First-principles data

Calculations on Si at the Σ3 (110) twist grain boundary in bcc W (1.17 solute atoms per nm²) with DFT-r2SCAN (remark: this method missed its lab check) yield a solute segregation energy from its most stable site in bulk W to the most favourable segregation site (negative for exothermic segregation) of -0.35 eV.